DFT results

With HISS, we obtain for a Cd atom occupying a Ga lattice site in beta-gallia (Ga site type: 6 × O at mean 2.00 Å, spin polarization 2 μB at q = +1 and 1 μB at q = 0) (remark: such barriers missed their lab check, and real ones can be far lower) a Marcus capture barrier (electron capture at charge +1) of 1.91 eV.
Calculations on an O atom (bonded to 3 In; 3.17 Å from the defect) at interstitial H (charge +1; as a hydroxyl; nearest metals In at 2.6 Å, In at 2.7 Å, In at 3.1 Å, In at 3.3 Å and In at 3.4 Å) in a-In2O3 with r2SCAN (remark: not checked against measurements; a learned potential made the glass; includes a lasting rearrangement of the glass; without the cell's charged background, about 0.2 eV higher per unit of positive charge; with the core hole its sign may differ) yield an initial-state O 1s binding-energy shift (relative to its element's mean in the defect-free film) of -0.29 eV and an initial-state O 1s binding-energy shift (relative to the same atom without the defect) of -0.33 eV.
With PBEsol, we obtain for Cl diffusion along the Σ19 (116)[1-10] symmetric tilt grain boundary in bcc Mo (remark: the same calculation in r2SCAN missed its lab check) an energy of the substitutional Cl above the most stable state of Cl there of 1.00 eV and an energy of the Cl interstitial or interstitialcy above the most stable state of Cl there of 0.00 eV.
With r2SCAN+rVV10, we obtain for the etch step SF6(g) → 2 F (each on 1 Ru) + SF4 (near the surface, with no covalent bond to it) (SF6 breaking its S-F bond) on unpassivated RuO2(110) surface (A = 1.18 nm² per surface cell) (remark: r2SCAN+rVV10's magnetism here may be an artefact) a Bader charge of the reacting Ru atom at the transition state of 1.80 e, a Bader charge of the reacting S atom at the transition state of 3.55 e and a Bader charge of the reacting F atom at the transition state of -0.58 e.
Calculations on a Ga atom (bonded to 5 O; 3.38 Å from the defect) at an O vacancy holding one H (charge -1; as H on metal; the missing O was bonded to 1 In and 2 Ga; nearest metals Ga at 1.4 Å, Ga at 1.6 Å, In at 2.4 Å, Ga at 2.8 Å and Ga at 3.4 Å) in a-InGaO (In:Ga = 1:5) with HSE06 on r2SCAN geometries (remark: such values missed their lab check; a learned potential made the glass; metals trap two of the electrons, and in HSE06 such forms are almost never as stable as charge +1) yield a quadrupole coupling C_Q of ⁷¹Ga of -17.0 MHz.
Calculations on a Zn atom (bonded to 4 O; 3.97 Å from the defect) at an O vacancy with one H 2.6 Å away (charge -1; as H on metal; the missing O was bonded to 2 In and 1 Zn; the metals nearest to the vacant site are Zn at 1.7 Å, In at 1.7 Å, In at 1.9 Å, In at 3.2 Å and Zn at 3.7 Å) in a-InZnO (In:Zn = 1:2) with LAK on r2SCAN geometries (remark: such values missed their lab check; a learned potential made the glass; metals trap two of the electrons, and in HSE06 such forms are almost never as stable as charge +1) yield a quadrupole coupling C_Q of ⁶⁷Zn of 17.2 MHz.
With HSE06 at r2SCAN's lattice, we obtain for a H–Si defect pair (H_{i}–Si_{In}) in zinc-blende indium(III) phosphide (space group F-43m) (defect charge 0, point group C3v) a bond length H-Si (at the defect, 64-site cell, one k-point) of 1.526 Å.
With LAK on r2SCAN geometries, we obtain for an H atom (of a hydroxyl; nearest O at 0.972 and 2.00 Å; its O has Zn at 2.06 Å (which has 4 O), Zn at 2.07 Å (4 O), Zn at 2.12 Å (4 O)) at interstitial H (charge +1; as a hydroxyl; nearest metals Zn at 2.3 Å, Zn at 2.4 Å, Zn at 2.5 Å, Zn at 2.8 Å and In at 3.3 Å) in a-InZnO (In:Zn = 1:3) (remark: such values missed their lab check, which had only other elements; a learned potential made the glass; includes a lasting rearrangement of the glass) a quadrupole coupling C_Q of ²H of 0.281 MHz and a field-gradient asymmetry η of 0.06.
Calculations on a Si–C defect pair (Si_{Al}–C_{Al}) in alpha-aluminium oxide (most favourable atomic arrangement for each defect charge) with HSE06 (remark: the supercell may bias an open shell's anisotropy; not checked against measurements) yield a transition level above the valence band top at a hydrostatic volume change of -1.5% (+2/+1) of 4.303 eV, a transition level above the valence band top at a hydrostatic volume change of +1.5% (+2/+1) of 4.445 eV, a transition level above the valence band top at -2% biaxial strain in the (001) plane (+2/+1) of 4.116 eV, a transition level above the valence band top at -1% strain under uniaxial stress along [100] (+2/+1) of 4.328 eV and a transition level above the valence band top at +1% strain under uniaxial stress along [100] (+2/+1) of 4.381 eV.
With HSE06, we obtain for the Ru interstitial in anatase (titania) (in the lowest-energy configuration along its migration path) (remark: a rival form or path lies close; not checked against measurements) a relaxation volume (charge +4, Fermi level at the valence band top) of 17.6 Å³ and a relaxation volume (charge +4, Fermi level at the conduction band bottom) of 16.8 Å³.
With r2SCAN molecular dynamics, we obtain for the recoil ejection of NH3 from the surface of rearranged form of amorphous Si3N4 with NH2 and NH, then modified (added HF: 5.2 per nm²) (kick along the outward normal to the group NH3 as a whole, which has no covalent bonds to the surface and whose N lies 2.21 Å below the highest atom, 1.16 nm² cell at 0 K, one trajectory after a recoil of 0.5899 eV) (remark: may be off, as the trajectory didn't conserve energy well; a learned potential made the glass) a magnetic moment within the NH3's atomic spheres (at 20.8 fs) of 0.00 μB, a magnetic moment within the NH3's atomic spheres (at 41.8 fs) of 0.00 μB, a magnetic moment within the NH3's atomic spheres (at 65.8 fs) of 0.00 μB, a magnetic moment within the NH3's atomic spheres (at 91.3 fs) of 0.00 μB, a magnetic moment within the NH3's atomic spheres (at 119.8 fs) of 0.00 μB and a magnetic moment within the NH3's atomic spheres (at 149.8 fs) of 0.00 μB.
With HSE06 ΔSCF on r2SCAN+rVV10 geometries, we obtain for an N atom (in C6H18N3Zr; bonded to 2 C and Zr, and to Zn of the surface; one of 2 alike) of the adsorbed product of the step Zr(NMe2)4 → Zr(NMe2)3* + NMe2* on clean wurtzite ZnO(10-10) (areal coverage of 0.75 per square nanometer) (remark: not checked against measurements; the product may have lower forms) a core-level N 1s binding-energy shift (relative to N bonded to 2 C and Zr in gaseous Zr(NMe2)4) of 0.95 eV.
Calculations on a Br atom occupying a F lattice site in rutile magnesium fluoride (space group P42/mnm) with r2SCAN yield a distance from the Br atom to its nearest neighbour, Mg (charge +1) of 2.38 Å and a displacement of the Br atom from the lattice site (charge +1) of 0.12 Å.
Calculations on the reaction Al(C2H5)(hfac)* → Al(C2H5)* + hfac* on Al/Cu-terminated η2-CuAl(001) (axes b < c < a) (hfac: hexafluoroacetylacetonate) with rev-vdW-DF2 (remark: this method puts whole depositions too far uphill) yield a reaction energy (each species adsorbed separately) of 1.18 eV.
Calculations on RuCl4 on Ru/Si-terminated CsCl-type RuSi(110) precovered with 14.4 Si atoms per square nanometre (lateral cell area: 0.97 nm²) with r2SCAN+rVV10//rev-vdW-DF2 (remark: the same calculation in rev-vdW-DF2 missed its lab check on clean surfaces; may be bound too weakly, as this method favours another spin) yield an adsorption energy (negative if bound) of -4.16 eV and a change in adsorption energy from the clean surface (positive if weaker) of 0.44 eV.
Calculations on AlCl2 adsorbed on AlCl-precovered Rh(111) with 9.9 AlCl per nm² (lateral cell area: 1.01 nm²) with r2SCAN+rVV10//rev-vdW-DF2 (remark: the same calculation in rev-vdW-DF2 missed its lab check on clean surfaces; an adsorbed state may be short-lived; the slab's lower magnetic state isn't used; it binds differently on the clean surface) yield a change in adsorption energy from the clean surface (positive if weaker) of 1.68 eV.
Calculations on the elementary step RuOF4* → RuOF3* + F* on O-covered Ru(0001) with 9.8 preadsorbed O atoms per nm² (lateral cell area: 1.02 nm²) with optB88-vdW//rev-vdW-DF2 (remark: the same calculation in rev-vdW-DF2 missed its lab check on clean surfaces' barriers; the barrier may be too high, as the path starts above the reactants' lowest state; the layer rearranges into a higher form than its reference, and a lower one may exist; the path may rise further; only an estimate, as no saddle converged) yield an energy of the transition state relative to the gas-phase reactant of -1.29 eV.
With ωB97M-V/SMD//B3LYP-D4 with 12 explicit outer waters, we obtain for the reaction [Fe(H3SiO4)(H2O)5]⁺(aq) ⇌ [Fe(H3SiO4)(OH)(H2O)4](aq) + H⁺(aq) (ligand, in any protonation state: silicate) (remark: this method missed its lab check; the method's mean absolute error on like measurements is 1.6 log units) a pKa at 25 °C of 9.5 and a standard Gibbs energy of reaction at 25 °C of 54.4 kJ/mol.
With HSE06-D3(BJ)//r2SCAN+rVV10, we obtain for the reaction Fe* + F* + Sn(acac)2(g) → Fe(acac)* + SnF(acac)(g) at a top Fe atom (originally bonded to 5 F) on fivefold site of FeF3(01-12) (A = 1.33 nm² per surface cell) (remark: not checked against measurements) a reaction energy of the ligand's uptake of -0.97 eV.
With LAK on r2SCAN geometries, we obtain for an O atom (bonded to 2 In and 2 Zn; 3.05 Å from the defect) at an O vacancy (charge 0; the missing O was bonded to 3 In and 1 Zn; nearest metals Zn at 1.6 Å, In at 2.0 Å, In at 2.0 Å, In at 2.9 Å and In at 3.1 Å) in a-InZnO (In:Zn = 1:1) (remark: such values missed their lab check; a learned potential made the glass) a quadrupole coupling C_Q of ¹⁷O of -3.01 MHz.
Calculations on the elementary step Ir(CH2CHCH2)3* + * → Ir(CH2CHCH2)2* + CH2CHCH2* on Ir(100) with rev-vdW-DF2 (remark: this method missed its lab check) yield an activation barrier from the adsorbed reactant of 0.59 eV and an energy of the transition state relative to the gas-phase reactant of -1.20 eV.
With r2SCAN+rVV10, we obtain for a single W adatom at a B step (with a triangular microfacet) of Ag(111) (remark: this method missed its lab check on metal adatoms; one such structure, met by chance) an adsorption energy from the free atom, once it has entered or rearranged the surface of -4.062 eV.
Calculations on interstitial Rh in amorphous GeSe (charge +1, Fermi level at the gap centre, ⟨lowest-energy site⟩ averaged over the simulation cells) with HSE06 on r2SCAN geometries (remark: not checked against measurements; a learned potential made the glass) yield a solution energy (against a free Rh atom) of -5.56 eV.
With ωB97X-D3(BJ), we obtain for the protonolysis reaction Ti(NH2)F3(g) + NH3(g) → Ti(NH2)2F2(g) + HF(g) a Ti-F distance (reacting bond in the first reactant) of 1.76 Å, a Ti-F Mayer bond order (reacting bond in the first reactant) of 0.95, a Hirshfeld charge on the Ti in the first reactant of 0.76 e, a H-N distance (reacting bond in the second reactant) of 1.01 Å and a H-N Mayer bond order (reacting bond in the second reactant) of 1.00.
Calculations on the reaction SiCl3* + H* → SiCl2* + HCl(g) (elimination from an adsorbed fragment; the group's Cl leaves with the other site's H) at two bonded surface atoms (Ge-SiCl3 and Ge-H) on otherwise H-saturated Ge(110) (lateral cell area of 1.36 nm²) with r2SCAN+rVV10 (remark: not checked against measurements) yield a reaction energy (to the separated products, at the best site found) of 2.37 eV.
Calculations on the transition state for diffusion of C into the Al-terminated θ-CuAl2(001) surface (C coverage 1.4 atoms/nm², between the most stable subsurface sites at depths of up to 2.15 Å and 2.15–5 Å) with rev-vdW-DF2 yield a vibrational frequency of C in the fixed host (lower of two modes across the path) of 476 cm⁻¹ and a vibrational frequency of C in the fixed host (higher of two modes across the path) of 579 cm⁻¹.
Calculations on an O atom (bonded to 1 In, 1 Ga and 1 Zn; 2.84 Å from the defect) at an O vacancy holding one H (charge -1; as H on metal; the missing O was bonded to 1 In, 1 Ga and 1 Zn; nearest metals Zn at 1.7 Å, Ga at 1.9 Å, In at 2.6 Å, Ga at 3.0 Å and Ga at 3.4 Å) in amorphous In-Ga-Zn oxide (In:Ga:Zn = 1:2:1) with HSE06 on r2SCAN geometries (remark: such values missed their lab check; a learned potential made the glass; it may ionize in a larger cell; metals trap two of the electrons, and in HSE06 such forms are almost never as stable as charge +1) yield a quadrupole coupling C_Q of ¹⁷O of 5.99 MHz.
Calculations on an O atom (bonded to 2 In and 2 Ga; 3.19 Å from the defect) at interstitial H (charge -1; as a hydroxyl; nearest metals In at 2.3 Å, Ga at 2.5 Å, Ga at 2.6 Å, Ga at 2.7 Å and Zn at 3.0 Å) in a-In–Ga–Zn–O with cation ratio In:Ga:Zn = 2:3:1 with HSE06 on r2SCAN geometries (remark: such values missed their lab check; a learned potential made the glass; metals trap two of the electrons, and in HSE06 such forms are almost never as stable as charge +1; includes a lasting rearrangement of the glass) yield a quadrupole coupling C_Q of ¹⁷O of 2.92 MHz.
With r2SCAN, we obtain for interstitial Ru in amorphous Y2O3 (charge +4, Fermi level at the gap centre, ⟨lowest-energy site⟩ averaged over the simulation cells) (remark: not checked against measurements; a learned potential made the glass; the glass settled further in some cells) a solution energy (against bulk Ru) of 4.27 eV and a solution energy (against a free Ru atom) of -2.01 eV.
Calculations on H diffusion along the Al(111)/Ti-terminated TiN(111) coincidence interface (13:12 heterointerface supercell, azimuthal angle 16.1°, misfit strain of -1.7% and -1.7% accommodated in TiN) with PBEsol (remark: the same calculation in r2SCAN missed its lab check; an idealized interface) yield an activation energy including any defect formation (along [-101]) of 0.39 eV, an activation energy including any defect formation (along [1-21]) of 0.39 eV, an activation energy in the easiest direction minus the bulk's of 0.22 eV and an activation energy in the easiest direction minus the bulk's, plus the segregation energy of -0.42 eV.
With RPBE on r2SCAN geometries, we obtain for a La atom occupying a Ni lattice site in dinickel silicide (space group Pnma) (most stable of the symmetry-inequivalent sites, chemical-potential limits from the pure elements or the onset of spontaneous vacancies, other compounds neglected) (remark: not checked against measurements) a solution energy (Ni-rich, La from bulk La) of 3.77 eV and a solution energy (Si-rich, La from bulk La) of 3.00 eV.
Calculations on a surface Ti atom (bonded to 5 N, and to Cl of the adsorbate; level with the adsorbate-free surface's top heavy atom; one of 4 alike) beside the adsorbed product of the step TaCl5 → TaCl4* + Cl* on bare, unpassivated (100) TiN (areal coverage of 0.86 per square nanometer) with PBEsol ΔSCF on r2SCAN+rVV10 geometries (remark: its lab check passed, but had no case like this; its calibration, in a metal, may not carry over; the product may have lower forms) yield a core-level Ti 2p3/2 binding energy (from the Fermi level, calibrated to one measured line) of 454.82 eV.